- cubic Y2O3, nearest-neighbor Ca_Y–H_i pair, charge -1, spin 1/2, on the Y site with 6 O at a mean 2.28 Å, about C1 symmetry, nucleus: Y with 6 O at 2.24 to 2.33 Å and 1 H at 2.32 Å, 2.32 Å from the atom with the most spin: PBEsol on HSE06 geometries (remark: this charge is never the stable one; the isotropic part lacks core polarization) isotropic ⁸⁹Y hyperfine coupling a 6.79 MHz, axial ⁸⁹Y hyperfine coupling b (A∥ = a + 2b) -0.34 MHz
- sapphire (Al2O3), nearest-neighbor Hf_Al–Y_Al pair, charge 0, spin 1/2, about C3 symmetry, nucleus: Y with 6 O at 2.09 to 2.28 Å, part of the defect, 2.82 Å from the atom with the most spin: PBEsol on HSE06 geometries (remark: hardly checked against measurements for such a metal; the orbital term is left out, and may be large; the isotropic part lacks core polarization) isotropic ⁸⁹Y hyperfine coupling a -20.5 MHz, axial ⁸⁹Y hyperfine coupling b (A∥ = a + 2b) -1.70 MHz